## Ru₆YLaSi₄ (P6/mmm, hexagonal)
DFT-PBE results
remark: doubtful: it includes the strain energy of another functional's geometry
energy of mixing from YRu3Si2 and LaRu3Si2 in the P6/mmm structure: 5.980 meV/atom